KHgCl3 (Pm-3m) by PET-MAD-S 1.6 (machine-learned potential) => volume 29.2 Å³/atom
TaNbO4 (Cmmm) by SevenNet-0 (machine-learned potential) => bulk modulus 215 GPa
VMoN2 (P-3m1) by GGA-PBEsol => formation energy -0.93 eV/atom
Fe7Co (Im-3m) by GGA-PBEsol => formation energy -0.01 eV/atom
BeGd3CrS7 (P6_3) by PBE+U => volume 20.5 Å³/atom
KLaZrTiO6 (P2/m), at 3 GPa by HSE => calculated smallest direct gap 3.993 eV
TiSi3C4 (P3m1), -3% uniaxial strain along [11-20] by GFN1-xTB (tight binding) => hole mass (harmonic mean over directions) 1.271 m_e, energy relative to the unstrained cell 9.761 meV/atom, uniaxial stress, positive in tension -9.256 GPa
TaNbP2 (Pm) by PET-OMAD-S (machine-learned potential) => bulk modulus 164 GPa
Pb2ZrHfO6 (R3m) by SevenNet-l3i5 (machine-learned potential) => lowest optical phonon at the zone centre (negative if imaginary) -71.34 cm⁻¹
TaNbCo4 (R-3m), +1.5% biaxial strain in the (0001) plane by LDA => net magnetic moment 0.00 μB/atom
W5GeSi9 (Fmm2), -1% biaxial strain in the (001) plane by GGA-PBE => volume 13.6 Å³/atom
CuSnAlAs2 (Pmmm) by GGA-PBE (remark: doubtful) => density of states at the Fermi level 0.480 states/eV per atom